## PbIrCsH6 (P3m1)
r²SCAN + SOC results
valence spin splitting: 150 meV
conduction spin splitting: 70 meV
conduction spin splitting coefficient α: 0.58 eV Å

## RaAs2F12 (P1)
r²SCAN + SOC results
valence spin splitting: 4 meV
conduction spin splitting: 0.00 meV